Simulation summary

Calculations on the etch step (*Ge)GeBr3 + HF(g) + H2O(g) → *GeH + GeBr3F(g) + H2O(g) (HF breaking the last Ge-Ge back bond, with H2O as the proton's relay) on (111)-oriented germanium in which every top surface atom carries one H atom (simulation cell of 1.25 nm²) with r2SCAN+rVV10 yield a zero-point correction to the activation barrier (from the adsorbed state) of -0.13 eV, a zero-point correction to the transition-state energy (relative to the separated reactants) of 0.03 eV, a zero-point correction to the co-adsorption energy of both molecules before reaction of 0.16 eV and a zero-point correction to the reaction energy (from the separated reactants to the separated products) of 0.00 eV.